compound & space group & functional & remark & formation energy referenced to the R-3 phases of RbLi2BiCl6 and RbLi2BiBr6 [meV/atom] \\
\hline
triclinic RbLi2BiBr5Cl & P1, No. 1 & HSE06 & doubtful: it includes the strain energy of another functional's geometry & 0.176 \\